DFT results

| crystal | symmetry | case | method | remark | result |
|---|---|---|---|---|---|
| reaction 5 TiF4(g) + 112/9 SiCl4(g) + 16 H2(g) → Ti5Si3(s) + 80/9 SiCl2F2(g) + 5/9 SiF4(g) + 32 HCl(g) | - | - | optB88-vdW//rev-vdW-DF2 | this method missed its lab check, putting depositions too far uphill | electronic reaction energy 23.09 eV; reaction free energy with each gas at 1 bar (200 °C) 16.84 eV; reaction free energy with each gas at 1 bar (300 °C) 15.49 eV; reaction free energy with each gas at 1 bar (400 °C) 14.15 eV |
| GaN (P63mc) with Al on 6.25% of the Ga sites (2.7×10²¹ cm⁻³) | - | periodic array of neutral dopants, at the undoped r2SCAN lattice, no spin-orbit coupling | TASK on r2SCAN geometries | not checked against measurements | shift of the valence band edge on doping (aligned at the host's cores) -0.043 eV; spectral weight kept by the valence band edge 97 %; share of the valence band edge on Al 0.4 %; shift of the conduction band edge on doping (aligned at the host's cores) 0.068 eV; spectral weight kept by the conduction band edge 99 %; share of the conduction band edge on Al 0.9 % |
| non-crystalline In–Ga–Zn oxide with [In]:[Ga]:[Zn] = 2:1:2 | - | In atom (bonded to 6 O; 3.76 Å from the defect) at interstitial H (charge -1; as H on metal; nearest metals In at 1.8 Å, Zn at 1.9 Å, Ga at 2.7 Å, Zn at 2.8 Å and In at 3.6 Å) | r2SCAN | not checked against measurements; a learned potential made the glass; usually not the lowest form at this charge; includes a lasting rearrangement of the glass; without the cell's charged background, about 0.2 eV higher per unit of positive charge; with the core hole its sign may differ | initial-state In 1s binding-energy shift (relative to its element's mean in the defect-free film) -0.08 eV; initial-state In 1s binding-energy shift (relative to the same atom without the defect) 0.02 eV |
| Y,F-codoped polar orthorhombic Hf0.5Zr0.5O2 (Pca2₁) with Y on 12.5% of cation sites and F on 6.25% of anion sites | - | stress-free, Hf14Zr14Y4O60F4 SQS supercell, one configuration | r2SCAN | - | mean static permittivity (at fixed strain) 22.5; static permittivity along the long axis a (at fixed strain) 19.5; static permittivity along b (at fixed strain) 23.5; static permittivity along the polar axis c (at fixed strain) 24.6 |
| Ag diffusion along the coincidence interface of Cu(111) with N-terminated wurtzite AlN(000-1) | - | surface cell ratio 13:9, misorientation 13.9°, ε1 = -2.2% and ε2 = -2.2% in AlN | r2SCAN | this method missed its lab check; an idealized interface; the cell's two interfaces act on each other across the thin layer | energy of the substitutional Ag above the most stable state of Ag there 0.02 eV; energy of the pair of substitutional Ag and a vacancy on Cu sites above the most stable state of Ag there 0.32 eV; energy of the Ag interstitial or interstitialcy above the most stable state of Ag there 0.00 eV |
| substrate-free Hf0.5Zr0.5O2 film with a thickness of 6 cation layers, cut parallel to the (010) plane of the polar Pca21 crystal | - | polar axis c, Hf and Zr in alternate planes, 2×1 cell, bare, doped with 1 Ge for Hf per 53 Å² cell, dopants in the middle layers | r2SCAN on r2SCAN+rVV10 geometries | not checked against measurements | solution energy (taking up rutile GeO2 and giving off monoclinic HfO2) 0.284 eV per Ge; magnitude of the change on doping in the vacuum-level step 0.24 eV |
| HfZrO4 | P-1 | Fe on Zr's site, an ordered alloy | r2SCAN | - | unpaired electrons (charge +1) 3; unpaired electrons (charge 0) 4; unpaired electrons (charge -1) 5; unpaired electrons (charge -2) 4 |
| reaction AlCpCl* → Al(Cp)* + Cl* on Al/Ru-terminated RuAl(110) | - | - | r2SCAN+rVV10//rev-vdW-DF2 | the same calculation in rev-vdW-DF2 missed its lab check; an adsorbate's ring lies on the surface, and has nearly left its metal; the slab's lower magnetic state isn't used | activation barrier from the adsorbed reactant 0.46 eV |
| cubic Y2O3 | - | (Al_Y + Hf_Y) complex, charge 0, spin 1/2, on the Y site with 6 O at a mean 2.28 Å and the Y site with 6 O at a mean 2.28 Å, about C1 symmetry, nucleus: Y with 6 O at 2.30 to 2.36 Å, 3.77 Å from the atom with the most spin | PBEsol on HSE06 geometries | - | net spin on the atom (in its Voronoi cell) 0.141 electrons |
| amorphous In-Ga-Zn oxide (In:Ga:Zn = 2:3:1) | - | O atom (neighbours Ga at 1.91 Å (which has 3 O), Ga at 1.99 Å (5 O), Zn at 2.02 Å (4 O), In at 2.29 Å (5 O); 2.67 Å from the defect) at an O vacancy holding one H (charge -1; as H on metal; the missing O was bonded to 2 In, 1 Ga and 1 Zn; nearest metals In at 2.1 Å, Zn at 2.1 Å, Ga at 2.3 Å, In at 2.9 Å and Ga at 3.4 Å) | r2SCAN | such values missed their lab check; a learned potential made the glass; it may ionize in a larger cell; metals trap two of the electrons, and in HSE06 such forms are almost never as stable as charge +1 | quadrupole coupling C_Q of ¹⁷O -3.25 MHz; field-gradient asymmetry η 0.54 |
| wurtzite AlN with Be on 4.17% of the cation sites and Ge on 4.17% of the cation sites | - | stress-free, one quasi-random Al44Be2Ge2N48 cell, uniform polarization reversal through the layered hexagonal structure | HSE06 on r2SCAN+rVV10 geometries | not checked against measurements | switching barrier 245.1 meV per formula unit |
| (CH3)2NNH2(a) → CH3N(CH2)NH2(a) + H(a) on the Ir(111) surface with a preadsorbed chlorine density of 7.8 atoms/nm² | - | surface cell area 1.03 nm² | RPBE//rev-vdW-DF2 | the search may have missed a lower arrangement of the layer | energy of the transition state less that on the clean surface, both relative to the gas 1.36 eV |
| bare m-ZrO2(-111) surface | - | N atom (bonded to 2 H and N, and to Zr of the surface) of intact adsorbed N2H4, surface coverage 0.75 nm⁻² | r2SCAN ΔSCF on r2SCAN+rVV10 geometries | its lab check passed, but had no case like this | core-level N 1s binding energy (from the vacuum level of the adsorbate-free surface, calibrated to one measured line) 406.84 eV |
| second transition structure in the reaction where the OH⁻ anion cleaves the Si–N bond of Si(NH2)3–NH2 (a molecular model of silicon nitride) in water | - | 2 further explicit waters, etchant at 1 mol/L, associative path; at this point: H transfer | ωB97M-V/SMD//B3LYP-D4 | - | Si-N Wiberg bond order (bond to the leaving group) 0.51; intrinsic atomic orbital charge on the central Si 1.70 e; intrinsic atomic orbital charge on the leaving N -0.91 e |
| N-decorated O vacancy near the Al2O3 interface on the Ga-terminated GaAs(001) surface | - | 0.1 Å into the amorphous Al2O3 from interface 1, the upper cation-terminated (001) face of GaAs against Al2O3 | HSE06 | one site in one model; includes a wider rearrangement of the stack; not checked against measurements | binding energy (positive if bound) relative to a free N atom (charge 0 before and after) 4.97 eV |
| amorphous oxide of Ga and Zn in the atomic ratio 1:5 | - | Zn atom (bonded to 3 O; to 4 O without the defect; 1.53 Å from the defect) at an O vacancy (charge 0; the missing O was bonded to 1 Ga and 2 Zn; nearest metals Ga at 1.5 Å, Zn at 1.5 Å, Zn at 2.2 Å, Zn at 3.2 Å and Zn at 3.6 Å) | HSE06 on r2SCAN geometries | such values missed their lab check; a learned potential made the glass | quadrupole coupling C_Q of ⁶⁷Zn -14.1 MHz |
| ZnO | - | Ru_Zn, charge 0, spin 2, about Cs symmetry, nucleus: O with 4 Zn at 1.96 to 1.98 Å, 5.0 Å from the atom with the most spin, mean of 4 alike | r2SCAN on HSE06 geometries | in a test radical the isotropic part was over 25% off the all-electron value | isotropic ¹⁷O hyperfine coupling a -1.09 MHz; axial ¹⁷O hyperfine coupling b (A∥ = a + 2b) -0.17 MHz |
| reaction MoO(acac)2(OH)* → MoO2(acac)2* + H* on Mo(111) | - | acac: acetylacetonate | optB88-vdW//rev-vdW-DF2 | the same calculation in rev-vdW-DF2 missed its lab check; close to its periodic image, so may depend on the cell's size; the barrier may be far too high, as the path may not begin at the reactant's lowest pose | activation barrier from the adsorbed reactant 1.72 eV |
| AlN | - | (C_N + Zn_Al) complex, charge -1, spin 1/2, about C3v symmetry, nucleus: Al with 4 N at 1.85 to 1.90 Å, 3.74 Å from the atom with the most spin, mean of 6 alike | DD-PBE0 on HSE06 geometries | - | quadrupole coupling eQVzz/h of ²⁷Al -3.96 MHz; net spin on the atom (in its Voronoi cell) -0.001 electrons |
| two-HF aqueous cleavage of the Si-N bond in the SiO_xN_y model cluster Si(OSiH3)3-NHSiH3 | - | microsolvated by 3 additional H2O, c(preassociated etchant) = 1 mol/L, associative path | r2SCAN-D4/SMD//B3LYP-D4 | this method missed its lab check | Gibbs energy of the reactant complex relative to the separated reactants (25 °C) 28.2 kJ/mol; Gibbs energy of the first transition state relative to the separated reactants (Si-F forms, 25 °C) 48.0 kJ/mol; Gibbs energy of the intermediate relative to the separated reactants (adduct, 25 °C) 2.6 kJ/mol; Gibbs energy of the second transition state relative to the separated reactants (Si-N breaks, 25 °C) 19.8 kJ/mol; Gibbs energy of the product complex relative to the separated reactants (25 °C) -44.4 kJ/mol |
| interstitial H near the SiO2/Si0.5Ge0.5(001) interface, with the Si0.5Ge0.5 strained to Si | - | on the a-SiO2 side, 5.4 Å from interface 1, bonds: 1 O at charge +1, 1 Si at charge -1 | HSE06 | one site in one model; one charge is only metastable; its depth differs with its charge; this method missed its lab check; includes rebonding | mass-weighted displacement ΔQ between the charge states (0/-1) 8.6 amu^½ Å |
| InGaZnO4 | P2/m, No. 10 | (Al_Zn + V_In) complex, cation-ordered structure, In site coordinated by 6 O, average distance 2.19 Å, total magnetic moment 1 μB for q = +1 and 2 μB for q = 0, metastable configuration for q = +1 | HISS | the same atoms are lower as another defect; may be a broken-symmetry spin state; one charge is never the lowest (negative U); the spin is unsure; such barriers missed their lab check, and real ones can be far lower | classical capture barrier from the configuration-coordinate curves (hole capture at charge 0) 0.02 eV; Marcus capture barrier (hole capture at charge 0) 0.02 eV |
| GaN | - | (Li_Ga + S_N) complex, overall spin moment 1 μB when the defect charge is 0, 0 μB when it is -1 | HSE06 | such values missed their lab check | effective phonon energy (charge 0, along the 0/-1 configuration coordinate) 35 meV; relaxation energy (charge -1, from the geometry of charge 0) 0.73 eV; Huang Rhys factor (charge -1, from the geometry of charge 0) 16; effective phonon energy (charge -1, along the 0/-1 configuration coordinate) 41 meV; emission width at 0 K (electron capture at charge 0) 0.45 eV |
| o-HfO2 | Pca21, No. 29 | (Sc_Hf + Ta_Hf) complex, spin-1/2 center with charge -1 and roughly C1 symmetry | PBEsol on HSE06 geometries | the electron may be partly the host's own | net spin on all the Hf atoms 0.13 electrons; net spin on all the O atoms 0.27 electrons; net spin on all the Sc atoms 0.00 electrons; net spin on all the Ta atoms 0.60 electrons |